| crystal | symmetry | method | result |
|---|---|---|---|
| SnInPd$_{2}$Sr | P4/nmm | DFT-r2SCAN | resistivity times mean free path along worst axis 19.8 ×10⁻¹⁶ Ω m² |
| Al$_{4}$GaCu | C2/m | DFT-r2SCAN | resistivity times mean free path along worst axis 8.22 ×10⁻¹⁶ Ω m² |
| Sc$_{8}$As$_{3}$PS$_{4}$ | R$\bar{3}$m | DFT-r2SCAN | resistivity times mean free path along worst axis 16.1 ×10⁻¹⁶ Ω m² |
| RuB | I41md | DFT-r2SCAN | resistivity times mean free path along worst axis 10.2 ×10⁻¹⁶ Ω m² |
| V$_{2}$HfB$_{4}$ | Immm | DFT-r2SCAN | resistivity times mean free path along worst axis 29.1 ×10⁻¹⁶ Ω m² |
| BiZnPt$_{6}$ | P4/mmm | DFT-r2SCAN | resistivity times mean free path along worst axis 23.5 ×10⁻¹⁶ Ω m² |
| Co$_{3}$YGeB | P6/mmm | DFT-r2SCAN | resistivity times mean free path along worst axis 42.2 ×10⁻¹⁶ Ω m² |
| Al$_{3}$Zn$_{2}$Hf | Cmmm | DFT-r2SCAN | resistivity times mean free path along worst axis 19.4 ×10⁻¹⁶ Ω m² |
| CoYGe$_{2}$ | Immm | DFT-r2SCAN | resistivity times mean free path along worst axis 72.7 ×10⁻¹⁶ Ω m² |
| NiNbTaP | P2$_{1}$/m | DFT-r2SCAN | resistivity times mean free path along worst axis 24.4 ×10⁻¹⁶ Ω m² |
| RuMg$_{3}$La | P2$_{1}$/m | DFT-r2SCAN | resistivity times mean free path along worst axis 36.4 ×10⁻¹⁶ Ω m² |
| Pb$_{3}$FeZr$_{5}$ | P6$_{3}$/mcm | DFT-r2SCAN | resistivity times mean free path along worst axis 44.2 ×10⁻¹⁶ Ω m²; spin polarisation of current -11 % |